Q: What does PBEsol, for one domain at 0 K give for orthorhombic Li2MgCl4 (Pmn2_1)?
A: The magnitude of the longitudinal piezoelectric coefficient d33 along c is 30.0 pC/N.

Task: estimate the r²SCAN+rVV10, for one domain at 0 K result for monoclinic Zn2(NH2)Br3 (Pc).
Answer: magnitude of the longitudinal piezoelectric coefficient d33 along c 8.1 pC/N